crystal	system	theory	remark	result
Ti-doped monoclinic Hf0.25Zr0.75O2 (P21/c) with 6.25% of cation sites substituted	zero external stress, random alloy modelled by one Zr23Hf7Ti2O64 SQS	r2SCAN+rVV10	-	effective coordination number of Ti 5.7; mean bond length of Ti 2.010 Å; effective coordination number of Zr 6.7; mean bond length of Zr 2.138 Å; effective coordination number of Hf 6.8; mean bond length of Hf 2.128 Å
tetragonal (P42/nmc) ZrO2 doped with 12.5 at.% Ti (cation basis)	polar-phase (111) in-plane lattice, ε_∥ = -2%, this phase in its lowest-energy epitaxial orientation, single quasirandom Zr28Ti4O64 supercell	r2SCAN+rVV10	the tetragonal cell is distorted, and is tetragonal only on average	effective coordination number of Ti 4.7